Calculated properties

r2SCAN+rVV10 run on Sc2Au2Zn3 (C2/m) finished: calculated band gap E_g = 0.00 eV